{"compound": "Mo4Pd3Pt5", "space_group": "C2", "method": "AM05", "electronic density of states near the Fermi level (within about 0.4 eV) [states/eV per atom]": 0.631}
{"compound": "AlPt2Ti", "space_group": "P4/mmm", "system": "at a (001) biaxial strain of -1%", "method": "DFT (r2SCAN)", "electronic density of states near the Fermi level (within about 0.4 eV) [states/eV per atom]": 0.597}
{"compound": "rock salt NZr", "method": "WC", "electronic density of states near the Fermi level (within about 0.4 eV) [states/eV per atom]": 0.331}
{"compound": "AlAu3Ba4", "space_group": "Pmm2", "system": "neutral Al_Au defect (site 1 of 3), 32 atoms/cell", "method": "HSEsol", "electronic density of states near the Fermi level (within about 0.4 eV) [states/eV per atom]": 0.663}
{"compound": "anti-CdI2-type CTa2", "method": "DFT (LDA)", "electronic density of states near the Fermi level (within about 0.4 eV) [states/eV per atom]": 0.300}
{"compound": "Sc4SiZn3", "space_group": "R-3m", "system": "neutral V_Zn defect (next to 8 Sc and 6 Zn), 32 atoms/cell", "method": "DFT-PBEsol", "electronic density of states near the Fermi level (within about 0.4 eV) [states/eV per atom]": 0.781}
{"compound": "Hf5N6Ti", "space_group": "R32", "system": "neutral V_Hf defect (site 2 of 2), 48 atoms/cell", "method": "HISS", "electronic density of states near the Fermi level (within about 0.4 eV) [states/eV per atom]": 0.208}
{"compound": "HfCuGaAl", "space_group": "Pmmm", "system": "neutral Cu-on-Ga antisite, 32-atom cell", "method": "DFT (r2SCAN)", "electronic density of states near the Fermi level (within about 0.4 eV) [states/eV per atom]": 0.376}
{"compound": "CuGaIrPd", "space_group": "F-43m", "system": "Sn_Ga defect, 1 in every 8 substituted", "method": "r2SCAN+SOC", "electronic density of states near the Fermi level (within about 0.4 eV) [states/eV per atom]": 0.364}
{"compound": "LiO6RuSr2", "space_group": "P21/c", "method": "DFT-PBEsol", "electronic density of states near the Fermi level (within about 0.4 eV) [states/eV per atom]": 0.476, "spin polarization around the Fermi energy [%]": 11.95, "largest local spin magnetic moment μ_spin [μ_B]": 0.193}
{"compound": "GaNi2Si", "space_group": "P4/mmm", "method": "DFT-PBEsol", "electronic density of states near the Fermi level (within about 0.4 eV) [states/eV per atom]": 0.268}
{"compound": "AgLa2Rh4Sb3", "space_group": "P-4m2", "system": "Ba_La defect, 1 in every 8 substituted", "method": "DFT-PBEsol", "electronic density of states near the Fermi level (within about 0.4 eV) [states/eV per atom]": 0.630}